| Compound | System | Functional | Remark | Result |
|---|---|---|---|---|
| hydrogenated amorphous silicon carbon nitride (SiCN:H) with 21 at.% H (model composition Si46N32C26H28) | one HCl molecule, one simulation cell's bottleneck, Si11C5N6 ring, centered 1.77 Å from the closest atom of the pristine glass, closest contact H···H = 1.42 Å | rev-vdW-DF2 on r2SCAN+rVV10 geometries | not checked against measurements; the glass is a bond-switching model; for the intact gas, which may also react with the glass | barrier to permeation (highest point of the easiest path through the glass, relative to the free gas) 0.90 eV |
| porous carbon-doped oxide (SiCOH) with a methyl-to-silicon ratio of 2:3 (Si27C18O45H54 supercell) | one Ar atom, diffusion bottleneck in a single cell, its center 2.52 Å from the closest atom of the guest-free glass, closest contact d(Ar–H) = 2.83 Å | r2SCAN+rVV10 | not checked against measurements; the glass is a bond-switching model | barrier to permeation (highest point of the easiest path through the glass, relative to the free gas) -0.10 eV; barrier to diffusion (highest point of the easiest path through the glass, relative to the lowest site) 0.10 eV; zero-point correction to the barrier to permeation 0.01 eV |